Calculated properties

ordered Ga1.5Al0.5NAs (010) surface (space group No. 8), 5.3 Å thick; HISS+SOC (remark: doubtful: this k-mesh is coarse for a metal); valence band maximum below the vacuum level: 5.70 eV
ordered Cd0.5Zn0.5GeO3 (001) surface (space group No. 15), 5.3 Å thick; BEEF-vdW; valence band maximum below the vacuum level: 7.17 eV
strontium monotelluride (10-10) surface (space group No. 194), 15.9 Å thick; HISS+SOC; valence band maximum below the vacuum level: 5.68 eV
Al2CuAgSe4 (100) surface (space group No. 121), 5.6 Å thick; r2SCAN+D3(BJ); valence band maximum below the vacuum level: 5.74 eV
ordered Mg0.4Cd0.6Se0.4Te0.6 (010) surface (space group No. 8), 8.9 Å thick; DFT (PBEsol); valence band maximum below the vacuum level: 5.63 eV
AsS2 (space group No. 5), sheet, 3 layers thick; HSE06+D3; valence band maximum below the vacuum level: 6.21 eV
Ga2HgSe2 (010) surface (space group No. 12), 7.5 Å thick; TM; valence band maximum below the vacuum level: 4.54 eV
calcium dioxide (001) surface (space group No. 71), 13.7 Å thick; HSEsol; valence band maximum below the vacuum level: 4.89 eV
Zn2Pb3S2Te3 (010) surface (space group No. 8), 4.1 Å thick; r2SCAN meta-GGA; valence band maximum below the vacuum level: 5.30 eV
ordered In0.5Al0.5Se (010) surface (space group No. 9), 8.7 Å thick; r2SCAN meta-GGA; valence band maximum below the vacuum level: 5.50 eV
PbSrSe2 (110) surface (space group No. 123), 12.3 Å thick; BLYP; valence band maximum below the vacuum level: 3.87 eV
wolframite-type FeMoO4 (space group P2/c), (001) surface, 4.9 Å film; r2SCAN meta-GGA; valence band maximum below the vacuum level: 5.26 eV
triclinic cupric tungstate (110) surface (space group No. 2), 3.4 Å thick; HISS (remark: not the ground state; doubtful: this k-mesh is coarse for a metal); valence band maximum below the vacuum level: 9.26 eV
LaLi2NaP2 (11-20) surface (space group No. 164), 8.6 Å thick; MS0; valence band maximum below the vacuum level: 3.81 eV
ordered Rb0.5K0.5AgTe (11-20) surface (space group No. 164), 7.1 Å thick; DFT (PBEsol); valence band maximum below the vacuum level: 4.46 eV
HgP2 (001) surface (space group No. 96), 19.6 Å thick; HSE06 hybrid DFT; valence band maximum below the vacuum level: 5.11 eV
theta-aluminum(III) oxide (100) surface, 22.9 Å thick; DFT (PBEsol); valence band maximum below the vacuum level: 6.81 eV
nickel(IV) oxide, S substituting for O in a sheet, 1-in-24 replacement; r2SCAN meta-GGA (remark: doubtful); valence band maximum below the vacuum level: 8.22 eV
Ga2InBAs4 (010) surface (space group No. 8), 7.8 Å thick; mBEEF; valence band maximum below the vacuum level: 5.38 eV
TlAcSe2 (11-20) surface (space group No. 166), 4.5 Å thick; r2SCAN meta-GGA; valence band maximum below the vacuum level: 4.80 eV
HfBaSe3 (001) surface (space group No. 63), 7.8 Å thick; HISS; valence band maximum below the vacuum level: 5.17 eV
AlCdCuTe3 (010) surface (space group No. 8), 6.5 Å thick; r2SCAN meta-GGA; valence band maximum below the vacuum level: 5.09 eV
gallium orthovanadate (110) surface (space group No. 63), 9.2 Å thick; HSE06 hybrid DFT; valence band maximum below the vacuum level: 5.03 eV
CsYCdBr6 (space group P312), (11-20) surface, 10.7 Å film; optB88-vdW; valence band maximum below the vacuum level: 6.93 eV